Simulation summary

PBEsol gives Y4Ir2AgAuC2 [I4/mmm] (remark: doubtful: the cell and its end members may not have kept one structure) a mixing energy relative to Y2IrAuC and Y2IrAgC in the P4/mmm structure of -0.900 meV/atom.